Computed values

Formula; Symmetry; Case; Functional; Remark; Result; expt.
rhombohedral Ba4PtO6; R-3c, No. 167; neutral native Ba interstitial, 44-atom cell, from the pure elements; HSE06 hybrid DFT; -; formation energy 3.08 eV; -
tetragonal Fe5Ir4; I4/mmm, No. 139; (110) facet, 11.0 Å film; r2SCAN meta-GGA; -; calculated band gap 0.00 eV; -
tetragonal Zn2SiO4; I-42d, No. 122; -; HSE06 hybrid DFT; -; "calculated widest gap near the Fermi level 4.748 eV; calculated gap between filled and empty levels 4.748 eV"; Zn2SiO4 (willemite, R-3): band gap = 5.4 eV
hcp Au; P6_3/mmc, No. 194; substitutional Cu atom, 1 in 36; DFT (PBEsol); doubtful; substitution energy -0.02 eV; -
orthorhombic PBr5; Pbcm, No. 57; neutral Br vacancy (site 1 of 4), 48-atom cell; optB86b-vdW; -; "net spin moment of the cell 1.002 μB; largest spin moment on one atom 0.156 μB"; -
ScCu2Al; Fm-3m; (110) surface, 8.7 Å film; SOGGA; -; calculated band gap 0.00 eV; -
monoclinic Mn2Pd3Au6; C2/m, No. 12; (001) facet, 9.8 Å film; DFT-LDA; doubtful: it includes the strain energy of another functional's geometry; surface energy 1.95 J/m2; -
tetragonal Y2PdAg; P4/mmm, No. 123; neutral C interstitial, 32-atom cell, from the pure elements; r2SCAN+SOC; -; formation energy 0.08 eV; -
Mg4PdAu2; -; (0001) film, about 15 Å thick (on the ordered crystal's own axes), with Al for the outermost Mg; DFT (PBEsol); -; "mean distance to the nearest neighbour 2.655 Å; height between the outermost atoms 12.10 Å; distance from a replaced site to the nearest atom of the rest of the film 2.508 Å"; -
FeSb2O6; -; slab model of the (100) surface, about 9 Å thick, with S for the outermost O; HSE06 hybrid DFT; -; calculated band gap 0.36 eV; -
tetragonal Pt4Si; P4/nmm, No. 129; -; r2SCAN+D3(BJ); -; formation energy -0.48 eV/atom; -
tetragonal NbRhAu; I4mm, No. 107; -; AM05; -; density of states within about 0.4 eV of the Fermi level 0.629 states/eV per atom; -
monoclinic Ta4Te3S5; Pm, No. 6; -; rev-vdW-DF2; -; volume 22.2 Å³/atom; -
NbMoSn4; I4/mcm; -; r2SCAN+SOC; -; density of states within about 0.4 eV of the Fermi level 0.563 states/eV per atom; -
tetragonal Mn3Co5Ni2; P4/mmm, No. 123; (110) facet, 3.4 Å film; HSE06 hybrid DFT; not the ground state; magnetic moment 2.35 μB/atom; -
triclinic CsPH; P1, No. 1; neutral H vacancy (3-fold site), 36-atom cell, from the pure elements; PBEsol+D3(BJ); doubtful: it includes the strain energy of another functional's geometry; formation energy 0.77 eV; -